Sr2ZnSi2O7 (space group P-421m), at 600 K by r²SCAN -> lattice thermal conductivity 1.4 W/(m·K), lattice thermal conductivity κ<sub>pure</sub> of isotopically pure material 1.4 W/(m·K), polycrystalline lattice thermal conductivity (100 nm grain size) 1.3 W/(m·K), lattice thermal diffusivity α<sub>L</sub> 0.54 mm²/s, volumetric heat capacity at constant volume 2.68 MJ/(m³ K), heat-capacity-weighted anharmonic linewidth (% of frequency) 6.9